According to r2SCAN, Sc6Zn2CO (Fm-3m) (remark: doubtful: the cell and its end members may not have kept one structure) has an energy of mixing from Sc3ZnO and Sc3ZnC in the Pm-3m structure of -47.16 meV/atom.